{"compound": "InB₅As₂Sb₄", "space_group": "P3m1, no. 156", "method": "r2SCAN meta-GGA", "density of states within about 0.4 eV of the Fermi energy [states/eV per atom]": 0.094}
{"compound": "Sn3MoSe8", "space_group": "P-6m2", "method": "DFT-LDA", "density of states within about 0.4 eV of the Fermi energy [states/eV per atom]": 0.485}
{"compound": "CdCuSSe", "space_group": "R3m, no. 160", "system": "same cell size and shape as CdMnSSe", "method": "AM05", "density of states within about 0.4 eV of the Fermi energy [states/eV per atom]": 0.587}
{"compound": "Sn5C7Si4", "space_group": "P3m1", "method": "LDA+SOC", "density of states within about 0.4 eV of the Fermi energy [states/eV per atom]": 0.278}